First-principles data

When YMgTiS₄ in Imma, #74 is calculated with r²SCAN, the electrons per atom (filled shells, Y 4d) is 1.8, the electrons per atom (filled shells, Ti 3d) is 2.6, the band centre from the valence band top (filled shells, Ti 3d) is -2.52 eV, the electrons per atom (filled shells, S 3p) is 4.9 and the band centre from the valence band top (filled shells, S 3p) is -3.41 eV.